DFT results

Task: estimate the MACE-MPA-0 (machine-learned potential) result for Ru3Rh in P-6m2.
Answer: Voigt–Reuss–Hill shear modulus 193.2 GPa, modulus of elasticity (Hill average) 487.3 GPa, C11 643.1 GPa, C12 208.6 GPa, C13 192.0 GPa and C33 593.1 GPa

Q: What does PET-OMat-S (machine-learned potential) give for Au2In in I4/mcm?
A: The Voigt–Reuss–Hill shear modulus is 22.62 GPa, the modulus of elasticity (Hill average) is 61.81 GPa, the C11 is 127.8 GPa, the C12 is 77.47 GPa, the C13 is 57.70 GPa and the C33 is 81.75 GPa.

Task: estimate the GGA-PBEsol result for KBiSSe in R3m.
Answer: Voigt–Reuss–Hill shear modulus 22.35 GPa, modulus of elasticity (Hill average) 56.16 GPa, C11 74.10 GPa, C12 20.99 GPa and C13 24.48 GPa

Task: estimate the MACE-MPA-0 (machine-learned potential) result for Sc4SnBi in Imma.
Answer: Voigt–Reuss–Hill shear modulus 32.04 GPa, modulus of elasticity (Hill average) 80.32 GPa, largest normal-mode wavenumber at the simulation cell's Brillouin-zone center 202.4 cm^-1, energy relative to the composition-weighted average of Sc2Sn and Sc2Bi in their P4/nmm forms -0.471 meV/atom, Poisson's ratio (Voigt–Reuss–Hill average) 0.253 and aggregate compressional wave velocity V_P 4.100 km s⁻¹

Q: What does SevenNet-l3i5 (machine-learned potential) give for MnAu2Ag in I-4m2?
A: The Voigt–Reuss–Hill shear modulus is 18.40 GPa, the modulus of elasticity (Hill average) is 52.38 GPa, the C11 is 129.8 GPa, the C12 is 96.87 GPa, the C13 is 108.0 GPa and the C33 is 143.3 GPa.

Task: estimate the SevenNet-0 (machine-learned potential) result for Sc6Co3AsP2 in C2.
Answer: Voigt–Reuss–Hill shear modulus 25.98 GPa, modulus of elasticity (Hill average) 71.54 GPa, largest normal-mode wavenumber at the simulation cell's Brillouin-zone center 265.7 cm^-1, energy relative to the composition-weighted average of Sc2CoAs and Sc2CoP in their Amm2 forms 5.928 meV/atom, Poisson's ratio (Voigt–Reuss–Hill average) 0.377 and aggregate compressional wave velocity V_P 5.265 km s⁻¹

Task: estimate the PET-OMAD-S+D3(BJ) (machine-learned potential) result for ordered Mg1.5Zn0.5GaPN4 in P1.
Answer: Voigt–Reuss–Hill shear modulus 86.38 GPa, modulus of elasticity (Hill average) 222.3 GPa, largest normal-mode wavenumber at the simulation cell's Brillouin-zone center 941.1 cm^-1, energy relative to the composition-weighted average of Mg2GaPN4 and Zn2GaPN4 in their Pmn21 forms -2.395 meV/atom, Poisson's ratio (Voigt–Reuss–Hill average) 0.287 and aggregate compressional wave velocity V_P 8.122 km s⁻¹

Q: What does PET-OMAD-S (machine-learned potential) give for MgSc5N6 in C2/m?
A: The Voigt–Reuss–Hill shear modulus is 128.1 GPa, the modulus of elasticity (Hill average) is 315.0 GPa, the Poisson's ratio (Voigt–Reuss–Hill average) is 0.230, the aggregate compressional wave velocity V_P is 9.361 km s⁻¹, the polycrystalline transverse sound velocity is 5.546 km s⁻¹ and the Debye temperature from elastic constants is 820.6 K.